compound; case; theory; remark; mean length of the stretching bonds [Å]
amorphous SiO2 with 4.1 OH per nm²; band of the O-H stretch of weakly hydrogen-bonded OH bonded to Hf and Si (one mode per cell) at the reacting site after the step O-H* + O-Hf(OMe)3* → (O)2Hf(OMe)2* + MeOH (earlier: Hf(OMe)4 monomer binds at O-H and loses OMe as MeOH), 1.5 nm² cell; rev-vdW-DF2; "one small patch, and a learned potential made the glass; the product may have lower forms"; 0.978
(0001)-oriented β-Si3N4 with 6.0 NH2 and 6.0 NH surface species per nm²; band of the N-H stretch of weakly hydrogen-bonded NH bonded to Hf and Si (one mode per cell) at the reacting site before the step N-Hf(NH2)(NMe2)2* + NH3 → N-Hf(NH2)2(NMe2)* + HNMe2 (earlier: Hf(NMe2)4 binds at N-H and loses NMe2 as HNMe2, then NH3 replaces the grafted group's NMe2 with NH2, releasing HNMe2), slab model with a cell area of 1.5 nm²; rev-vdW-DF2; -; 1.023
OH-terminated amorphous InGaZnO4 (6.9 OH nm⁻²); band of the O-H stretch of OH bonded to two Zn (one mode per cell) at the reacting site after the step O-H* + O-AlMe2* → (O)2AlMe* + CH4 (earlier: AlMe3 monomer binds at O-H and loses Me as CH4), slab model with a cell area of 1.2 nm²; r²SCAN+rVV10; "one small patch, and a learned potential made the glass; the product may have lower forms"; 0.967
H/Si(001)-(2×1) (fully covered apart from the reacting sites); "band of the Si-O stretch of OH bonded to Si (mixed with the bend of OH bonded to Si; motion of the slab's own bonds; the lower in wavenumber of 2 such; one mode per cell) at the reacting site after the step H2O(g) → OH* + H* (at the two atoms of one dimer (bare Si and bare Ge)), slab model with a cell area of 2.4 nm²"; DFT (PBEsol); the product may have lower forms; 1.669
clean p(2×2)-reconstructed Ge(100) surface with asymmetric dimers; band of the Ge-O stretch of O bonded to Ge and Mo (one mode per cell) at the reacting site after the step MoO2Cl* → MoO2* + Cl* (earlier: MoO2Cl2 dissociates at its bond to Cl), slab model with a cell area of 1.3 nm²; DFT (PBEsol); the product may have lower forms; 1.887